{"formula": "ordered HfTaTe0.25Se0.75", "sg": "I4mm", "xc": "r²SCAN+D3(BJ)", "a-axis lattice constant [Å]": 4.962, "lattice parameter c [Å]": 20.14, "calculated density [g/cm³]": 12.07, "mean nearest-neighbour (NN) spacing [Å]": 2.758}
{"formula": "NiIr3La2P4", "sg": "P-4m2", "case": "+3.6% shear deformation between [110] and [001]", "xc": "SCAN+rVV10", "remark": "doubtful: the cells may differ in a second way, such as a distortion that only some of them made, so their differences needn't come from the stated change", "density of states N(E) averaged over approximately EF ± 0.2 eV [states/eV per atom]": 0.541}
{"formula": "Ga2NiFe4", "sg": "R-3m", "xc": "PET-OMat-S (machine-learned potential)", "single-crystal elastic constant C44 [GPa]": 56.83, "isotropic Poisson ratio (VRH)": 0.310, "polycrystalline P-wave velocity [km s⁻¹]": 5.293, "polycrystalline shear wave velocity [km s⁻¹]": 2.779, "elastic Debye temperature θD [K]": 403.6}
{"formula": "C16H11ClO", "sg": "P1", "case": "+0.75% uniaxial strain along [010]", "xc": "r²SCAN+rVV10", "remark": "doubtful", "me* [m_e]": 5.46}
{"formula": "W5Si3", "sg": "I4/mcm", "case": "-0.8% biaxial strain in the (110) plane", "xc": "SevenNet-l3i5 (machine-learned potential)", "energy relative to the unstrained structure [meV atom⁻¹]": 2.317, "average in-plane normal stress (+ tensile, − compressive) [GPa]": -3.200}
{"formula": "Co3Nb2Si Laves phase", "xc": "r²SCAN", "formation energy per atom [eV atom⁻¹]": -0.37}
{"formula": "RhCuO3", "sg": "C2/m", "xc": "r²SCAN", "remark": "doubtful: the average over energy may be far from the value at the Fermi level itself, and can even change the other way", "density of states N(E) averaged over approximately EF ± 0.2 eV [states/eV per atom]": 0.761}
{"formula": "C14N2H6SeS", "sg": "P1", "xc": "r²SCAN+D4", "volume [Å3/atom]": 11.5}